DFT results

compound	symmetry	case	method	lowest optical phonon at the zone centre (negative if imaginary) [cm⁻¹]
KCuTiN2	P-4m2	+1% biaxial strain in (001), no Poisson relaxation	DFT-PBEsol	87.87